Computed values

Calculations on Hf2PdZn [Fm-3m, no. 225] with PET-MAD-S 1.6 (machine-learned potential) yield a lowest optical phonon at the zone centre (negative if imaginary) of 54.09 cm⁻¹.

Calculations on Co2MnPdPt2 [P4mm, no. 99] with SevenNet-l3i5 (machine-learned potential) yield an energy of formation of -0.08 eV per atom.

Calculations on wurtzite HgSe with LDA yield an energy relative to the rocksalt structure of -60.24 meV/atom.

With rigid-ion Morse (force field), we obtain for BaCaTi2O6 [Pmm2] (remark: doubtful) a lowest optical phonon at the zone centre (negative if imaginary) of 88.13 cm⁻¹.

With PBEsol+DMFT, we obtain for Mn8Ta3TiW4 [Pm-3m, no. 221] a largest lasting moment of a d shell in the paramagnet of 0.281 μB, a largest instantaneous moment of a d shell of 1.805 μB and a mass enhancement of the quasiparticles of 1.243.

Calculations on CoNi5PdPt [P4/mmm, no. 123] (+1% strain applied along the [110] axis) with SevenNet-l3i5 (machine-learned potential) yield an energy relative to the unstrained cell of 0.550 meV/atom and a uniaxial stress, positive in tension of 1.433 GPa.

Calculations on AuCu11In2Sc2 [I4/mmm, no. 139] with PBEsol yield a volume of 14.0 Å³ per atom.

With SevenNet-l3i5 (machine-learned potential), we obtain for Au2Ni3PdTa2 [C222, no. 21] a volume of 14.7 Å³ per atom.

Calculations on GeSe3Y4 [P2/c, no. 13] with r2SCAN yield an energy of formation of -1.89 eV per atom.

Calculations on Ta8Cr [I4/mmm] with PBEsol yield a density of states within about 0.2 eV of the Fermi level of 1.260 states/eV per atom, a shear modulus (Hill average) of 68.74 GPa, a Young's modulus (Hill average) of 186.0 GPa, an elastic constant C11 of 306.0 GPa, an elastic constant C12 of 161.8 GPa and an elastic constant C13 of 163.3 GPa.

With PET-MAD-S 1.6 (machine-learned potential), we obtain for MgN4Sc2Sn [Pmm2, no. 25] an energy of formation of -1.26 eV per atom.

With r2SCAN, we obtain for Cu2Pd2Sn [C2/m, no. 12] (biaxial ε∥ = +3%, (001) plane) a reflectance at 589 nm of 55.66 %, a refractive index at 589 nm of 1.702, an extinction coefficient at 589 nm of 2.837, a refractive index at 193 nm of 1.502 and an extinction coefficient at 193 nm of 1.795.

With PBEsol, we obtain for Bi2CN2O2 [P-3m1, no. 164] a volume of 15.5 Å³ per atom.

With TM, we obtain for NbNi [Pmma, no. 51] (-1.2% strain applied along the [001] axis) a volume of 13.9 Å³ per atom.

Calculations on AuWZr2 [P4/mmm, no. 123] with PBEsol yield a volume of 18.8 Å³ per atom.

With PBEsol, we obtain for Cs2I6Np [Fm-3m, no. 225] a largest spin moment on one atom of 3.227 μB, an elastic constant C11 of 7.45 GPa, an elastic constant C12 of 10.91 GPa and an elastic constant C44 of 6.70 GPa.